Formula & Functional & Remark & Result \\
\hline
YN(100) [Fm$\bar{3}$m] on top of SrZrN$_2$(10$\bar{1}$4) [R$\bar{3}$m] & r2SCAN+rVV10 & - & work of separation per unit area 2.25 J/m2; shortest nearest-neighbor distance across the interface 2.37 angstrom; interface dipole potential 0.569 eV \\
P2/c ZnWO4(110) on P43212 ZnP2(001) & r2SCAN+rVV10 & - & work of separation per unit area 0.646 J/m2; shortest nearest-neighbor distance across the interface 1.98 angstrom; interface dipole potential 1.12 eV \\
Cu(111) [Fm$\bar{3}$m] on top of MoP$_2$(010) [Cmc2$_1$], fit 3 & r2SCAN+rVV10 & - & work of separation per unit area 2.10 J/m2; shortest nearest-neighbor distance across the interface 2.19 angstrom; ΔΦ (Cu relative to MoP$_2$) 0.155 eV \\
NbC(100) [Fm$\bar{3}$m] on top of WP$_2$(021) [Cmc2$_1$], fit 4 & r2SCAN+rVV10 & - & work of separation per unit area 1.58 J/m2; shortest nearest-neighbor distance across the interface 1.79 angstrom; ΔΦ (NbC relative to WP$_2$) -1.72 eV \\
P63/mmc MoSe2(0001) on P63/mmc InGaO3(0001) & r2SCAN+rVV10 & - & work of separation per unit area 0.303 J/m2; shortest nearest-neighbor distance across the interface 3.20 angstrom; interface dipole potential -0.185 eV \\
W(110) on a BeO(10$\bar{1}$0) substrate & r2SCAN+rVV10 & this method failed a lab check: a work of adhesion's change between two substrates & interface separation energy 1.14 J/m2; work of adhesion (capped at twice the metal surface energy) 1.14 J/m2; Young contact angle θ$_Y$ 135 degrees \\
Mo(110) on a TaN-terminated Ta$_2$N($\bar{1}$2$\bar{1}$1) substrate & r2SCAN+rVV10 & - & interface separation energy 4.60 J/m2; work of adhesion (capped at twice the metal surface energy) 4.60 J/m2; Young contact angle θ$_Y$ 68.7 degrees; equilibrium interface separation d$_{eq}$ 2.28 angstrom \\
Hf$_3$AlN(010) [Cmcm] on top of Si$_3$N$_4$(10$\bar{1}$0) [P31c] & r2SCAN+rVV10 & this method failed a lab check: work of separation & work of separation per unit area 4.66 J/m2 \\
MoO$_2$(010) [P2$_1$/c] on top of GaSe(0001) [P$\bar{6}$m2] & r2SCAN+rVV10 & this method failed a lab check: work of separation & work of separation per unit area 0.179 J/m2 \\
Al$_2$O$_3$(01$\bar{1}$2) [R$\bar{3}$c] on top of TcP$_3$(100) [Pnma] & r2SCAN+rVV10 & - & work of separation per unit area 0.764 J/m2; shortest nearest-neighbor distance across the interface 1.72 angstrom; interface dipole potential -1.36 eV \\
Fm-3m Au(110) on P-4m2 AlInP2(100) [zincblende (110)] & r2SCAN+rVV10 & this method failed a lab check: work of separation & work of separation per unit area 1.58 J/m2 \\
YOF(01$\bar{1}$2) [R$\bar{3}$m] on top of PbTiO$_3$(100) [P4mm] & r2SCAN+rVV10 & - & work of separation per unit area 1.36 J/m2; shortest nearest-neighbor distance across the interface 1.83 angstrom; interface dipole potential -0.250 eV \\
Al(110) [Fm$\bar{3}$m] on top of Gd$_2$BiO$_2$(101) [I4/mmm] & r2SCAN+rVV10 & - & work of separation per unit area 1.16 J/m2; shortest nearest-neighbor distance across the interface 1.79 angstrom; ΔΦ (Al relative to Gd$_2$BiO$_2$) 2.11 eV \\
Sc$_2$C(01$\bar{1}$1) [P$\bar{3}$m1] on top of GaN(10$\bar{1}$0) [P6$_3$mc] & r2SCAN+rVV10 & this method failed a lab check: work of separation & work of separation per unit area 2.41 J/m2 \\
Pna21 ZnGeN2(010) on Cm AlGa3N4(010) [wurtzite (11-20)] & r2SCAN+rVV10 & - & work of separation per unit area 4.29 J/m2; shortest nearest-neighbor distance across the interface 1.89 angstrom; interface dipole potential 0.283 eV \\
R-3m PtCoO2(0001) on Fm-3m ZrN(100), fit 2 & r2SCAN+rVV10 & - & work of separation per unit area 4.61 J/m2; shortest nearest-neighbor distance across the interface 2.27 angstrom; ΔΦ (PtCoO$_2$ relative to ZrN) 2.99 eV \\
PbS(100) [Fm$\bar{3}$m] on top of TlBiS$_2$(10$\bar{1}$4) [R$\bar{3}$m] & r2SCAN+rVV10 & - & work of separation per unit area 0.717 J/m2; shortest nearest-neighbor distance across the interface 2.89 angstrom; interface dipole potential -0.00483 eV \\
CoB(110) [Pnma] on top of BaSnO$_3$(100) [Pm$\bar{3}$m] & r2SCAN+rVV10 & this method failed a lab check: work of separation & work of separation per unit area 2.66 J/m2 \\
AlN(0001)A [P6$_3$mc] on top of NiBr$_2$(0001) [R$\bar{3}$m] & r2SCAN+rVV10 & - & work of separation per unit area 0.446 J/m2; shortest nearest-neighbor distance across the interface 2.70 angstrom; interface dipole potential -0.863 eV \\
BN(0001) [P6$_3$/mmc] on top of HgCdTe$_2$(100) [P$\bar{4}$m2] [zincblende (110)], fit 4 & r2SCAN+rVV10 & - & work of separation per unit area 0.209 J/m2; shortest nearest-neighbor distance across the interface 3.53 angstrom; interface dipole potential -0.152 eV \\
TaS$_2$(0001) [P6$_3$/mmc] on top of TiAl(001) [P4/mmm], fit 3 & r2SCAN+rVV10 & - & work of separation per unit area 3.80 J/m2; shortest nearest-neighbor distance across the interface 2.36 angstrom; ΔΦ (TaS$_2$ relative to TiAl) 1.39 eV \\
Fm-3m NaCl(110) on Cmce BaSiN2(010) & r2SCAN+rVV10 & - & work of separation per unit area 0.388 J/m2; shortest nearest-neighbor distance across the interface 2.66 angstrom; interface dipole potential 1.29 eV \\
I41/amd Sn(100) on C2/m Ga2O3(100) & r2SCAN+rVV10 & this method failed a lab check: work of separation & work of separation per unit area 0.461 J/m2 \\
NaCl(100) [Fm$\bar{3}$m] on top of LaOF(100) [P4/nmm], fit 2 & r2SCAN+rVV10 & - & work of separation per unit area 0.702 J/m2; shortest nearest-neighbor distance across the interface 2.38 angstrom; interface dipole potential 1.17 eV \\